Computed values

Calculations on a complex of interstitial Li and Y replacing Hf (Li_i–Y_Hf) in monoclinic hafnium dioxide (q = 0) with r2SCAN meta-GGA yield an O Bader charge (one atom, 0.4 Å from the defect center) of -1.40 e, a Hf Bader charge (one atom, 2.0 Å from the defect center) of 2.60 e, a Hf Bader charge (one atom, 2.3 Å from the defect center) of 2.63 e, an O Bader charge (one atom, 2.5 Å from the defect center) of -1.36 e, an O Bader charge (one atom, 2.6 Å from the defect center) of -1.33 e and an O Bader charge (one atom, 2.8 Å from the defect center) of -1.35 e.

With r²SCAN on r²SCAN+rVV10 geometries, we obtain for a surface O atom (bonded to Si, and to Si of the adsorbate; 0.3 Å below the adsorbate-free surface's top heavy atom; one of 2 alike) beside the adsorbed product of the step O-H* + O-SiH2Me* → (O)2SiHMe* + H2 (earlier: SiH3Me binds at O-H and loses H as H2) on amorphous SiO2 with 4.1 OH groups/nm² (surface coverage 0.69 nm⁻²) (remark: one small patch, and a learned potential made the glass; the surface is metastable, as it has a lower form; the product may have lower forms) a net Bader charge of the oxygen atom in the ground state of -1.62 e, a Bader charge on O in the core-hole state, including the charge of the hole of -0.90 e and a spread of the O 1s initial-state shifts across like atoms (highest minus lowest) of 0.17 eV.